Computed values

the gas-phase dissociative ionization e⁻ + BMe2(StBu) → BMe2⁺ + StBu + 2 e⁻ by r2SCAN-D4//ωB97X-D3(BJ) (remark: not checked against measurements) => thermodynamic energy threshold E_thr at 0 K 10.40 eV
interstitial O near the a-HfO2/a-SiO2 interface, defect bonded to 1 Hf and 1 Si at q = 0 and to 2 Hf and 1 Si at q = -2, located in amorphous SiO2 0.7 Å from interface 2 by HSE06 hybrid DFT (remark: one site in one model; a metastable level; the defect moves or rebonds away from this site; its depth differs with its charge; this method missed its lab check) => trap energy ET − EV for the 0/-1 transition, with respect to the a-HfO2 valence band 2.15 eV, depth of the (0/-1) defect level below the conduction band edge of amorphous HfO2 3.41 eV, trap energy ET − EV for the 0/-1 transition, with respect to the a-SiO2 valence band 2.62 eV, depth of the (0/-1) defect level below the conduction band edge of amorphous SiO2 4.85 eV
bond scission in Si3H8* yielding SiH3SiH2SiH2* + H* on Si-terminated CoSi2(111) after adsorption of an additional 16.1 Si atoms nm⁻², slab cell with a surface area of 1.12 nm² by optB88-vdW//rev-vdW-DF2 (remark: not checked against measurements) => ΔrE for separately adsorbed species -0.92 eV
SiCl3F/MoSi2(110) (tetragonal phase, Mo/Si-terminated) by detailed balance with unit sticking on r2SCAN+rVV10//rev-vdW-DF2 (remark: the same calculation in rev-vdW-DF2 missed its lab check on binding energies) => log10 k_des (s⁻¹) at 200 °C -0.3, log10 k_des (s⁻¹) at 300 °C 2.6, log10 k_des (s⁻¹) at 400 °C 4.5
monoclinic Ga2O3, As replacing O (As_O), 3-coordinate O site, mean O–Ga bond length 1.91 Å, spin-only moments 0 μB (charge +3) and 1 μB (charge +2), charge +3 in a higher-lying local minimum by HSE06 hybrid DFT (remark: it has rearranged away from the named sites; one charge is never the lowest (negative U); the host also self-traps holes; such values missed their lab check) => emission FWHM at 0 K for hole capture in charge state +2 0.45 eV
a-TiO2 (4.1 OH/nm²), reaction O-H* + MoCl5 → O-MoCl4* + HCl at a full inhibitor layer of butylphosphonic acid (bound by BuPO3H2 + OH* → PC4H10O3* + H2O; 3.4 per nm²), less one molecule per cell,, in-plane cell area 1.46 nm², pressure of the gas 10 Pa by transition-state theory on r2SCAN+rVV10 (remark: not checked against measurements; from a constrained structure, not a true saddle; one patch of a glass that a learned potential made; the reference layer relaxed to a lower form; with estimated vibrations) => log10 of the frequency factor for reaction of the adsorbed molecule in s⁻¹ at 400 °C 13.2, lg(k/s⁻¹) for the reaction starting from the adsorbed state, 400 °C -0.4
amorphous Ga-Zn mixed oxide with a molar Ga-to-Zn ratio of 1:1, Ga atom (bonded to 4 O; 3.44 Å from the defect) at interstitial H (charge -1; as H on metal; nearest metals Ga at 1.6 Å, Zn at 2.4 Å, Ga at 3.0 Å, Ga at 3.2 Å and Zn at 3.3 Å) by r2SCAN meta-GGA (remark: such values missed their lab check; a learned potential made the glass; usually not the lowest form at this charge) => ⁷¹Ga quadrupolar coupling constant C_Q -13.7 MHz, EFG tensor asymmetry 0.84
dissociation of adsorbed Al(CH3)F into adsorbed AlF and CH3 on the Al-terminated RuAl(100) surface by r2SCAN+rVV10//rev-vdW-DF2 (remark: the same calculation in rev-vdW-DF2 missed its lab check) => activation energy from the adsorbed reactant 0.99 eV
breaking of the Si-N bond by H2PO4⁻(aq) in SiN_x modeled as the cluster Si(NHSiH3)2(OH)-NHSiH3, microsolvated by 3 extra waters, 1 mol/L etchant, associative route by ωB97M-V/SMD//B3LYP-D4 (remark: this method missed its lab check) => G_rel of the reactant complex (RC) at 25 °C, with the infinitely separated reactants set to zero 13.9 kJ mol⁻¹, G_rel of the Si–O bond-forming, H-transfer transition state TS1 (25 °C, zero at separated reactants) 53.3 kJ mol⁻¹, Gibbs free energy of the first intermediate (adduct) relative to the separated reactants at 25 °C 31.6 kJ mol⁻¹, G_rel of intermediate 2 (adduct, 25 °C, reference: reactants at infinite separation) 20.9 kJ mol⁻¹, Gibbs free energy of TS2 (Si–N bond cleavage) relative to the separated reactants at 25 °C 27.0 kJ mol⁻¹, relative Gibbs energy of the post-reaction complex (25 °C, separated reactants as zero) -30.7 kJ mol⁻¹
bare MgO(100), etch step CHF3(g) → CHF2 (on 1 Mg and 1 O) + F (on 1 Mg) (CHF3 breaking its C-F bond), 1.41 nm² cell by r2SCAN+rVV10 => E_HOMO − E_vac of the slab before reaction -5.46 eV, energy of the lowest unoccupied state of the initial slab, referenced to vacuum -1.39 eV, change in outward dipole moment per cell from the initial surface to the transition state -0.38 e Å
alpha-cristobalite SiO2 (101) surface bearing 4.9 F per square nanometre, ligand transfer F* + SiCl(CH3)3 → Cl* + SiF(CH3)3, which hands Cl to a top Si atom (originally bonded to 3 O and 1 F), 1.63 nm² slab cell by transition-state theory on ωB97M-V//r2SCAN+rVV10 (remark: r2SCAN+rVV10 missed its lab check on barriers) => log10 of the rate of passing over the activation barrier in s⁻¹ per available site, gas reactant at 1 Torr, 150 °C -17.7, log10 of the rate of passing over the activation barrier in s⁻¹ per available site, gas reactant at 1 Torr, 250 °C -14.3, log10 of the rate of passing over the activation barrier in s⁻¹ per available site, gas reactant at 1 Torr, 350 °C -11.9, log10 of the first-order rate constant in s⁻¹ for reaction of the adsorbed reactant at 150 °C -11.3, log10 of the first-order rate constant in s⁻¹ for reaction of the adsorbed reactant at 250 °C -7.0, log10 of the first-order rate constant in s⁻¹ for reaction of the adsorbed reactant at 350 °C -4.0
gaseous Sr(allyl), name: (allyl)strontium by r2SCAN-D4//ωB97X-D3(BJ) (remark: not checked against measurements) => vertical IP 4.97 eV, adiabatic IP 4.91 eV, EA (vertical) 0.63 eV, EA (adiabatic) 0.70 eV, anion VDE 0.72 eV
InGaZnO4 in the amorphous state, O atom (neighbours Ga at 1.91 Å (which has 5 O), Zn at 2.11 Å (4 O), In at 2.12 Å (6 O), In at 2.44 Å (6 O)), defect-free, melt-quenched sample 7, broadened by 1 eV, energy scale aligned to the experimental peak of ZnO by LAK with a full core hole on r2SCAN geometries (remark: such values missed their lab check; a learned potential made the glass) => O K-edge absorption threshold (taken at a cross-section of 0.25 Mb) 531.85 eV, centre of gravity of the oxygen K-edge X-ray absorption spectrum over 528–548 eV 538.09 eV, position of the 1st of 3 absorption peaks at the O K edge 534.8 eV, O K-edge absorption peak energy (2nd of 3 peaks) 536.6 eV, oxygen K-edge NEXAFS peak position (3rd peak out of 3) 545.1 eV
gas-phase dissociative electron attachment e⁻ + n-C6H14 → nBu⁻ + C2H5, parent molecule: hexane by CCSD(T)//ωB97X-D3(BJ) (remark: not checked against measurements) => thermodynamic energy threshold E_thr at 0 K 3.73 eV
asymmetric 22.6° grain boundary (13 -11 3)/(7 13 -9) (Σ13) in fluorite NiSi2 by RPBE (remark: not checked against measurements) => grain boundary energy per unit area 0.85 J m⁻²
surface reaction Ru(CH3)Cl(CO)3* + H* ⟶ RuCl(CO)3* + CH4* on the Ru(0001) slab by optB88-vdW//rev-vdW-DF2 (remark: the same calculation in rev-vdW-DF2 missed its lab check; a much lower path may exist) => barrier height from the separately adsorbed reactants 1.25 eV
Si-doped polar orthorhombic ZrO2 (Pca2₁) with Si on 3.12% of cation sites, zero external stress, one Zr31SiO64 SQS supercell, one domain, index 1 for the long axis and 3 for the polar axis, pointing along P relative to fluorite by HSE06 hybrid DFT (remark: not checked against measurements) => 33 component of the piezoelectric strain tensor d -2.1 pm/V, 31 component of the piezoelectric strain tensor d -6.2 pm/V, 32 component of the piezoelectric strain tensor d -2.3 pm/V, 15 component of the piezoelectric strain tensor d -7.9 pm/V, 24 component of the piezoelectric strain tensor d 9.1 pm/V, d33,f of a substrate-clamped film along the c axis -4.16 pm/V
fluorine-terminated m-HfO2(-111) with a F surface density of 18.3 nm⁻², reaction Hf* + 4 F* + H2(g) → Hf vacancy + HfHF3(g) + HF(g) at a top Hf atom (originally bonded to already come out onto the surface, 6.3 Å from its site, and has 6 F), rebuilt surface geometry, in-plane cell area 1.31 nm² by ωB97M-V//r2SCAN+rVV10 (remark: r2SCAN+rVV10 missed its lab check on which materials etch; the surface has many rebuilt forms, and lower ones may exist; the surface is metastable, as it has a lower form) => ΔE_overall per atom removed 4.95 eV
InAs, Si replacing As (Si_As), under the most favourable growth conditions for the dopant, Δμ_Si = 0 eV and Δμ_As = -0.72 eV relative to the elemental phases by r2SCAN+rVV10 with HSE06 band edges (remark: not checked against measurements) => ΔEf(q = +1) with the Fermi energy at the VBM 1.91 eV, ΔEf(q = -1) with the Fermi energy at the VBM 1.30 eV, defect formation energy E^f for a mid-gap Fermi level 1.09 eV
first transition state in the aqueous cleavage of the Si-Si bond of SiH2(OH)-SiF3 (a cluster model of silicon) by OH⁻, 3 further explicit waters, etchant at 1 mol/L, associative path; at this point: Si-O forms and 2 H transfers by B3LYP-D4/C-PCM => d(Si–Si) for the bond to the leaving group 2.403 angstrom, unsigned wavenumber of the imaginary mode 114 cm^-1, incipient Si–O bond length 2.176 angstrom, attack angle relative to the bond to the leaving group 178 degrees
the gas-phase dissociative ionization e⁻ + ZnClBr → ZnCl + Br⁺ + 2 e⁻ by r2SCAN-D4//ωB97X-D3(BJ) (remark: not checked against measurements) => thermodynamic energy threshold E_thr at 0 K 15.67 eV
h-BN on monolayer MoS2, mean line of the regular N atoms inside the h-BN in a stack by PBEsol ΔSCF on HSE06+D3(BJ) geometries (remark: one small model of the interface) => core-level N 1s binding energy (from the valence band maximum of monolayer MoS2, calibrated to one measured line) 396.85 eV
Ce-doped polar orthorhombic HfO2 (Pca2₁) with Ce on 6.25% of cation sites, (001)-oriented film at -2% biaxial strain, single Hf30Ce2O64 special quasirandom structure by r2SCAN+rVV10 => density (ρ) 10.559 g/cc, effective IR-active phonon frequency 321 cm^-1
amorphous Al2O3 on amorphous In3GaZn2O8, In atom (bonded to 4 O at 2.04 to 2.12 Å; 3.6 Å from the defect's centre; 4.9 Å into the amorphous In3GaZn2O8 from the interface) at an O vacancy with added 2 H (charge +3; spin moment 1 μB; 1.9 Å into the amorphous In3GaZn2O8 from the interface) in a stack by r2SCAN ΔSCF on HSE06 geometries (remark: atoms' shifts narrowly missed their lab check; one small model of the interface; the mean of any spin-split line; includes a wider rearrangement of the stack; the passivant doesn't stay bonded at the defect) => ΔEB(In 3d) referenced to the average line position inside the a-In3GaZn2O8 layer without the defect 1.14 eV
layered hexagonal phase of ZnO with a magnesium cation fraction of 50%, constrained to stay flat, epitaxial constraint: wurtzite-phase (0001), biaxial strain +1%, single quasirandom configuration, Zn24Mg24O48 by HSE06 on r2SCAN+rVV10 geometries (remark: this method missed its lab check) => calculated E_gap (counting any defect levels) 3.97 eV
aqueous cleavage of the B-O bond of [B(OH)F2-OSiH3]⁻ (a cluster model of borosilicate glass) by water, 3 further explicit waters, in pure water, dissociative path by ωB97M-V/SMD//B3LYP-D4 (remark: this method missed its lab check; no saddle was found, so a constrained structure stands in for it) => Gibbs energy of the first transition state relative to the separated reactants (B-O breaks, 25 °C) 108.3 kJ/mol
bare (111) face of platinum, MoCl5 adsorbed on a full inhibitor layer of bis(dimethylamino)dimethylsilane (bound by SiMe2(NMe2)2 → SiC6H17N2* + ½ H2; 1.2 per nm²), less one molecule per cell,, in-plane cell area 1.67 nm² by transition-state theory on rev-vdW-DF2//r2SCAN+rVV10 (remark: not checked against measurements; its electronic state is in doubt; with estimated vibrations) => Arrhenius activation energy Ea,des for desorption of the intact molecule, T = 400 °C 2.85 eV, common logarithm of k_des in s⁻¹ for the molecularly adsorbed species leaving intact at 250 °C -9.3, common logarithm of k_des in s⁻¹ for the molecularly adsorbed species leaving intact at 400 °C -3.2, common logarithm of k_des in s⁻¹ for the molecularly adsorbed species leaving intact at 550 °C 0.7
the gas-phase dissociation Si(tBu)F2⁻ → SiF2⁻ + tBu by ωB97M-V//ωB97X-D3(BJ) (remark: not checked against measurements) => 0 K dissociation energy 2.87 eV
Al(N(CH3)2)2(Me-amd) adsorbed on Al/Rh-terminated RhAl(110), Me-amd: N,N'-dimethylacetamidinate by rev-vdW-DF2 (remark: this method missed its lab check on binding energies) => harmonic Gibbs free energy of adsorption at 10 Pa and 200 °C -0.65 eV, harmonic Gibbs free energy of adsorption at 10 Pa and 300 °C -0.26 eV, harmonic Gibbs free energy of adsorption at 10 Pa and 400 °C 0.13 eV
the gas-phase ion-pair formation e⁻ + SiMe(NCO) → Si(NCO)⁺ + CH3⁻ + e⁻ by r2SCAN-D4//ωB97X-D3(BJ) (remark: not checked against measurements) => thermodynamic energy threshold E_thr at 0 K 10.10 eV
Ir [No. 225], nitrogen displaced off-center from the iridium lattice site by LAK + defect scattering theory (remark: may not be converged with the cell's size) => residual resistivity per atomic percent in the dilute limit 5.03 μΩ cm per at.%
gas-phase reaction GeMe3(NH2) → GeMe2(NH2) + Me by PBE0-D3(BJ) => Ge-C bond length to the leaving ligand in the reactant 1.955 angstrom, total Wiberg-Mayer bond order to the dissociating ligand 0.86, relaxed force constant (1/compliance constant) of the scissile bond 250 N/m, Bader fragment charge of the leaving ligand before dissociation -0.41 e, electronic dissociation energy to frozen fragments 365 kJ mol⁻¹